Computed values

| Compound | Symmetry | Case | Functional | Remark | Total magnetic moment per cell [μB] | Largest single-site spin moment (m_max) [μB] |
|---|---|---|---|---|---|---|
| KAgZrF6 | P312, No. 149 | neutral H at an interstitial site, simulation box of 27 atoms | r²SCAN | - | 1 | 0.169 |
| Rb3NbSeTe3 | R3m, No. 160 | neutral vacancy on the Nb sublattice, simulation box of 32 atoms | GGA-PBEsol | - | 1 | 0.110 |
| monoclinic ZnP2 | - | Br at the Zn position (site 1 of 2), site fraction 1/16 | sX-LDA | doubtful | 0.000 | 0.000 |
| MgCd2Te3 | P3m1 | Sb substituting for Te (site 5 of 6), 1 in 18 | r²SCAN | doubtful: the moment doesn't fit the electron count, so bands are partly filled on this k-mesh | 0.568 | 0.121 |